Computed values

Calculations on the sublimation of solid Cu(OAc) to gaseous Cu(OAc) (chain compound of P21/m symmetry, 4 formula units per primitive unit cell) with r2SCAN-D4//rev-vdW-DF2 (remark: the same calculation in rev-vdW-DF2 missed its lab check on differences between like compounds; a free molecule has an imaginary mode) yield a ΔE_sub (static, no vibrations) of 294.4 kJ/mol, an enthalpy of sublimation at 298 K of 286.9 kJ/mol and a D4 dispersion contribution to the static sublimation energy of 30.5 kJ/mol. With r2SCAN+rVV10//rev-vdW-DF2, we obtain for solid Mo(C11H11)(allyl)(CO)2 (C11H11 has SMILES Cc1ccc(C)[c-]2cccc12) (molecular crystal, space group P21/c, 4 formula units per primitive cell) (remark: the same calculation in rev-vdW-DF2 missed its lab check on differences between like compounds) a ΔE_sub (static, no vibrations) of 122.7 kJ/mol and a sublimation enthalpy at 298 K, estimated as the static lattice energy magnitude minus 2RT of 117.7 kJ/mol.